La5Zn2Ga (space group No. 140)
functional: DFT-r2SCAN
site moments (Ga): -0.04 μB

C16H20Gd2O20S2 (space group P-1)
functional: r²SCAN+rVV10
site moments (Gd): 6.89 μB

BaVNiP2 (space group I-4m2)
functional: DFT-r2SCAN
site moments (V): 1.18 μB
site moments (Ni): -0.22 μB
site moments (P): -0.07 μB

Ba3InSi (space group C2/m)
functional: DFT-r2SCAN
site moments (In): 0.12 μB